Mo3ReS4Se4 in Pmm2 | HISS | density of states N(E) averaged over approximately E_F ± 0.4 eV 0.169 states/eV per atom